Simulation summary

[r2SCAN ΔSCF on r2SCAN+rVV10 geometries] TMS-functionalized α-cristobalite SiO2(101) with 2.4 O-TMS and 2.4 OH per nm², C atom (in C2H4O2; bonded to 3 H and C) of reacted acetic acid (turned into C3H7O2 (with CH3 from the slab, on Si)), coverage 0.61 per nm² (remark: its lab check passed, but had no case like this; one of several forms of this termination; other products may be lower): C 1s core-electron binding energy (CEBE) from the adsorbate-free substrate's vacuum level on a scale anchored to one measured line = 289.86 eV